First-principles data

(100)-oriented ZrCuSiAs surface in #129, 3.6 Å film / RPBE / electronic DOS in a window of about ±0.2 eV centered on the Fermi energy: 0.655 states/eV per atom
CaZn2Ge2 in #129 / DFT-PBEsol / electronic DOS in a window of about ±0.2 eV centered on the Fermi energy: 0.196 states/eV per atom
ordered In0.5Al0.5Bi in #166 / rev-vdW-DF2 / electronic DOS in a window of about ±0.2 eV centered on the Fermi energy: 0.606 states/eV per atom
Mo4GaSe8 in F-43m, (001) surface, 15.2 Å film / DFT-r2SCAN / electronic DOS in a window of about ±0.2 eV centered on the Fermi energy: 0.259 states/eV per atom / near-E_F spin polarization: -42.52 % / largest on-site spin moment: 0.197 Bohr magnetons